Simulation summary

wurtzite GaAs (space group P63mc), (11-20) surface, 8.1 Å film by PBE0@PBE → electron affinity 3.15 eV; vs experimental value: GaAs (F-43m): electron affinity = 4.07 eV (300 K)
CaCd2Sb2 (space group P-3m1), (10-11) surface, 10.6 Å film by PBE+D3(BJ) (remark: doubtful: it includes the strain energy of another functional's geometry) → surface energy 0.78 J/m2
tetragonal Fe2As (space group #129) by revPBE → density of states within about 0.2 eV of the Fermi level 0.969 states/eV per atom, spin polarisation near the Fermi level -74.70 %, largest spin moment on one atom 2.224 μB; vs experimental value: ordered moment = 1.28 μB (for Fe, 290 K, Fe I site)
(100) tetragonal In3GaTe4 surface (space group #121), 4.1 Å slab by r2SCAN → mean distance to the nearest neighbour 2.896 Å, distance between the film's outermost nuclei 2.875 Å, shortest distance between two atoms 2.669 Å
Fe2N (space group Pbcn), (001) surface, 4.7 Å film by PBEsol → density of states within about 0.2 eV of the Fermi level 1.061 states/eV per atom, spin polarisation near the Fermi level -39.27 %, largest spin moment on one atom 2.382 μB
hexagonal ZrMoN2 (space group #187) by PBE (remark: doubtful: it includes the strain energy of another functional's geometry) → energy of formation -0.91 eV/atom
(001) tetragonal W2Mo surface (space group #139), 14.2 Å slab by LDA (remark: doubtful: it includes the strain energy of another functional's geometry) → surface energy 4.42 J/m2
rhombohedral Li2NbBiO6 (space group #146) by MACE-MPA-0 (machine-learned potential) → bulk modulus 75 GPa
(110) orthorhombic TiTaGe2Si2 surface (space group #22), 8.5 Å slab by r2SCAN → density of states within about 0.2 eV of the Fermi level 0.559 states/eV per atom
trigonal MgZnO2 (space group #156), neutral hydrogen interstitial, 36-atom supercell, referenced to the pure elements by r2SCAN (remark: doubtful: it includes the strain energy of another functional's geometry) → defect formation energy 1.75 eV
(100) orthorhombic NbMoAs2 surface (space group #44), 5.0 Å slab by LDA → density of states within about 0.2 eV of the Fermi level 0.446 states/eV per atom
Ga3AsSb2 (space group P3m1), Se substituting for As, 1 in 4 by PET-OMat-S (machine-learned potential) → substitution energy -0.14 eV